Calculated properties

GGA-PBEsol gives VIr7 in Fm-3m (remark: without LO-TO splitting) a highest Γ-point phonon frequency of 211 cm-1.
r2SCAN meta-GGA gives RbP3 in I4/mcm (remark: without LO-TO splitting) a highest Γ-point phonon frequency of 822 cm-1.
SevenNet-l3i5 (machine-learned potential) predicts that SrMg2Pt in R3m (remark: without LO-TO splitting) has a highest Γ-point phonon frequency of 274 cm-1.
r2SCAN meta-GGA predicts that HfSc3Ga4Sb4 in I4mm (on the lattice of HfTi3Ga4Sb4) (remark: without LO-TO splitting) has a highest Γ-point phonon frequency of 319 cm-1.